Q: What does HSE06 on r2SCAN geometries give for an O atom (bonded to 1 In and 3 Zn at 1.94 to 2.27 Å) in amorphous In-Ga-Zn oxide (In:Ga:Zn = 2:1:3) (defect-free, quenched sample 3) (remark: such values missed their lab check; a learned potential made the glass)?
A: The quadrupole coupling C_Q of ¹⁷O is 1.12 MHz.

Task: estimate the HSE06//r2SCAN+rVV10 result for HCl-adsorbed Cu2O(111) (surface density 9.7 HCl nm⁻², no preadsorbed species) (simulation cell with a 1.24 nm² cross-section parallel to the surface) (remark: a rebuilt layer, which a real surface needn't reach).
Answer: highest occupied level of the slab's upper half (relative to vacuum) -6.27 eV and lowest unoccupied level of the slab's upper half (relative to vacuum) -3.75 eV

Q: What does r2SCAN give for an O atom (bonded to 2 In, 1 Ga and 1 Zn; 3.35 Å from the defect) at interstitial H (charge +1; as a hydroxyl; nearest metals In at 2.4 Å, In at 2.6 Å, Ga at 3.0 Å, In at 3.1 Å and In at 3.3 Å) in amorphous indium gallium zinc oxide with an atomic ratio of In:Ga:Zn = 3:2:1 (remark: not checked against measurements; a learned potential made the glass; without the cell's charged background, about 0.2 eV higher per unit of positive charge; with the core hole its sign may differ)?
A: The initial-state O 1s binding-energy shift (relative to its element's mean in the defect-free film) is 0.14 eV and the initial-state O 1s binding-energy shift (relative to the same atom without the defect) is 0.02 eV.

Task: estimate the LAK on r2SCAN geometries result for an O atom (bonded to 2 In and 2 Zn; 2.87 Å from the defect) at interstitial H (charge -1; as H on metal; nearest metals In at 1.9 Å, In at 2.0 Å, Zn at 2.5 Å, Zn at 2.8 Å and In at 3.0 Å) in amorphous In-Zn oxide (In:Zn = 2:1) (remark: such values missed their lab check; a learned potential made the glass; usually not the lowest form at this charge).
Answer: quadrupole coupling C_Q of ¹⁷O -1.64 MHz

Task: estimate the PBEsol on rescaled r2SCAN geometries result for interstitial C paired with Mn substituting for Cu in CuAl2 in I4/mcm (θ structure, 96-site cell, d = 2.15 Å, 2 host atoms neighbouring both, C with 4 Al neighbours) (remark: not checked against measurements; the functionals find different magnetic states).
Answer: binding energy (positive if they attract) 0.460 eV

Task: estimate the r2SCAN+rVV10 result for B2H6 over fluorinated rutile SnO2(110) bearing F at 4.7 nm⁻² in terminal and 4.7 nm⁻² in bridging sites (molecular adsorption, coverage 0.78 nm⁻²) (remark: at best metastable, as a reacted form is lower in r2SCAN+rVV10).
Answer: shortest nonbonded distance from adsorbate H to surface F 2.36 Å and largest change in B-H bond length on adsorption 0.003 Å

Q: What does r2SCAN+rVV10//rev-vdW-DF2 give for CH3CH2OH adsorbed on Ru(0001) precovered with 0.6 cymene per nm² (1.59 nm² cell, cymene: p-cymene) (remark: the same calculation in rev-vdW-DF2 missed its lab check on clean surfaces)?
A: The adsorption energy (negative if bound) is -0.90 eV.

Task: estimate the RPBE result for the N_S–Ta_W complex in tungstenite (WS2) in P63/mmc (2H polytype, at the measured lattice, charge 0, Cs symmetry, local vibrational mode: the 3rd highest of 4).
Answer: harmonic wavenumber 571 cm-1